First-principles data

| Formula | Symmetry | Case | Functional | Remark | Result |
|---|---|---|---|---|---|
| ZrSi3Ge4 | P3m1 | - | rSCAN | doubtful: the gap is so narrow that the bands may be inverted | me* 1.02 m_e |
| Pb2ZrTiO6 | P4/mmm | - | GGA-PBEsol | - | directional harmonic mean hole mass ⟨1/mh*⟩⁻¹ 0.424 m_e |
| MoAs | I41md | on the lattice of NbAs | RPBE | - | density of states within about 0.2 eV of the Fermi energy 0.767 states/eV per atom; ⟨vF⟩ 3.256 10⁵ m/s |
| FeCo2Ni | Cmmm | - | GGA-PBE | - | lowest zone-center optical phonon frequency (negative if imaginary) 125.0 1/cm |
| ScSn3Si4 | Pm-3m | - | GGA-PBE | - | length of lattice vector a 5.630 Å; density ρ 4.777 g/cm³; mean nearest-neighbour distance 2.815 Å; shortest Sc–neighbor distance in the first coordination shell 2.815 Å; d_max from Sc to its first coordination shell 2.815 Å |
| AgAu4Al | P-6m2 | - | GGA-PBE | - | enthalpy of formation -0.1 eV per atom |
| Sn2GeSi | P-4m2 | - | PET-OMAD-S (machine-learned potential) | - | cell volume per atom 28 A^3/atom |
| gallium cadmium indium oxide GaCdInO4 | R3m | external pressure of 7.5 GPa | GGA-PBEsol | - | me* 0.17 m_e |
| TiZrTaNbS8 | P2/m | - | PET-MAD-S 1.6 (machine-learned potential) | doubtful: it includes the strain energy of another functional's geometry | enthalpy of formation -1.4 eV per atom |
| cadmium tin copper oxide CdSn2CuO4 | P4mm | external pressure of 1 GPa | rev-vdW-DF2 | doubtful | density of states within about 0.2 eV of the Fermi energy 0.123 states/eV per atom |
| LaCN | C2/m | - | MACE-MPA-0 (machine-learned potential) | - | lowest zone-center optical phonon frequency (negative if imaginary) -148.8 1/cm |
| yttrium scandium nitride YSc2N3 | I4/mmm | - | r²SCAN | - | elastic stiffness coefficient c33 378.2 GPa; elastic stiffness coefficient c44 151.9 GPa; Poisson's ratio (Hill) 0.194; vL (polycrystal) 8.921 km s⁻¹; S-wave velocity of the polycrystalline material 5.499 km s⁻¹; θD from the mean sound velocity 775.4 K |